a freestanding (001)-oriented Hf₀.₅Zr₀.₅O₂ thin film 3 cation layers thick, cut from the ferroelectric orthorhombic Pca2_1 phase (polarization along the c axis, alternating Hf/Zr layers, bare surfaces) was studied in r²SCAN+rVV10 (remark: not checked against measurements; includes the effect of the field from its faces' net charge; it may have no barrier to the lower form; only metastable), where its surface excess energy per unit area relative to the parent crystal, averaged over both sides equals 2.545 J/m2, its ΔE vs. bulk monoclinic (P21/c) equals 1439.6 meV per cation and its excess energy over the most stable geometry identified for the same slab equals 432 meV per cation.
an isolated slab with 2 metal-atom layers built from bulk P21/c ZrO₂ in the (001) orientation (relaxed in-plane lattice parameters, as-cut surface areas, clean surfaces) was studied in r²SCAN+rVV10 (remark: not checked against measurements; the film left that phase as it relaxed, and what it became depends on the search), where its surface excess energy per unit area relative to the parent crystal, averaged over both sides equals 1.013 J/m2, its ΔE vs. bulk monoclinic (P21/c) equals 848.4 meV per cation and its magnitude of the vacuum potential step across the slab equals 0.00 eV.
a freestanding (111)-oriented HfO₂ thin film 5 cation layers thick, cut from the ferroelectric orthorhombic Pca2_1 phase (polar c axis, 1×2 supercell, 1 OH⁻ adsorbed on the positive surface and as many H⁺ on the negative surface per 90 Å² cell) was studied in LDA on r²SCAN+rVV10 geometries (remark: not checked against measurements; includes the effect of the field from its faces' net charge), where its slab energy in excess of the bulk crystal and free H₂O at 0 K, divided by the total area of both surfaces equals 1.388 J/m2, its ΔE vs. bulk m-phase (P21/c) and free H₂O at 0 K equals 437.8 meV per cation and its formation energy per pair of surface charges from the clean film and H₂O (negative when energetically favoured) equals -3.146 eV.